Computed values

HSE06, as a correction to r2SCAN+rVV10 predicts that Nb3CuO8 (010) (C2/m) has a HSE06 ionization potential of 7.21 eV and a HSE06 electron affinity of 5.44 eV.
DFT (r2SCAN) gives a neutral platinum monovacancy (VPt) in PtPbS (P213) (under platinum-rich conditions) a formation enthalpy of 1.85 eV.
r2SCAN+rVV10 gives Y3C (Immm) a largest site-resolved magnetic moment of 0.21 μ_B, a saturation magnetization of 0.00 T, a magnitude of the spin polarization at the Fermi level of 0.00 % and an energy gain of the FM state over the most stable alternative spin configuration of -37 meV per magnetic atom.
the study of a defect (r2SCAN, against HSE06's band edges) gives a silver interstitial (Ag_i) in Cd2OSe (I-42d) a defect formation energy at mid-gap under the most favorable growth conditions of 0.62 eV and a formation energy of the interstitial with the Fermi level at midgap, referenced to the pure element of 0.62 eV.
r2SCAN+U gives AlFeLa2O6 (R-3) an atomic volume of 11.6 Å³/atom.
r2SCAN+rVV10 predicts that Tm2CaTe4 (P2/m) has a bulk modulus B of 38 GPa.
DFT (r2SCAN) predicts that BiPr15I16O80 (C2) (remark: 4f moments left out) has a net magnetic moment μ of 0.00 μB per atom.
DFT (r2SCAN) predicts that Zr2Hf2C3 (P4/mmm) has a formation enthalpy of -0.82 eV atom⁻¹.
DFT (r2SCAN) gives tetragonal diiron boride (332) a surface energy of 2.83 J m-2.
DFT (r2SCAN) predicts that the (010) surface of Mg2Zn3SeS4 (Cm) has a surface energy of 0.56 J m-2.
hybrid DFT (HSE06) gives Hf4BaN6 (Cmcm) a valence-band Nv*K* at the HSE06 level of 2.0, a HSE06 hole effective mass along the lightest direction of 0.65 m_e, a largest eigenvalue of the HSE06 hole effective mass tensor of 7.71 m_e, a smallest HSE06 direct gap between the top two valence bands near the band edge of 0.00 eV, an assured p-type complexity factor at the HSE06 level of 1.6 and an assured m*_DOS,h (HSE06) of 1.87 m_e.
r2SCAN+rVV10 gives Sr3Ga2O6 (I4/mmm) a conduction-band effective mass of 0.41 m_e.